Computed values

isolated Hf atom on unsupported graphene with a divacancy whose rim has 4 C sites occupied by N by RPBE on r2SCAN+rVV10 geometries (remark: the same calculation in r2SCAN+rVV10 missed its lab check) => E_sheet + E_free atom − E_sheet+atom at the most stable site 7.99 eV, penetration transition-state energy vs. free atom -6.56 eV, ΔE at the most stable site, relative to an adatom on the defect-free sheet -7.10 eV, energy at the through-sheet saddle point with respect to an adatom on the defect-free sheet -5.67 eV